First-principles data

W on Ga's site with added H near the interface of amorphous Al2O3 on β-Ga2O3(-201), 0.3 Å into the β-Ga2O3 from interface 1 by r²SCAN (remark: one site in one model; not checked against measurements) → binding energy (positive if bound) relative to interstitial H 4.3 Å into the β-Ga2O3 (Fermi level at the CBM of β-Ga2O3) 0.81 eV